Computed values

HSE06, of the electrons alone, at long wavelengths run on Cs2Li2TiO4 in P-1 finished: birefringence = 0.024, refractive index = 1.727
Boltzmann equation in PBEsol run on Zr₂LaCsO₆ in Pmc2₁, temperature: 300 finished: mean lattice thermal conductivity at 300 K by the Boltzmann equation in PBEsol = 2.28 W/(m K), lattice thermal conductivity in its worst direction at 300 K by the Boltzmann equation in PBEsol = 1.95 W/(m K), ratio of the best direction's lattice thermal conductivity to the worst's at 300 K by the Boltzmann equation in PBEsol = 1.33, mean width of the phonons, as a share of their frequency, at 300 K by the Boltzmann equation in PBEsol = 4.8 %, share of the lattice thermal conductivity that is tunnelling between modes at 300 K by the Boltzmann equation in PBEsol = 28 %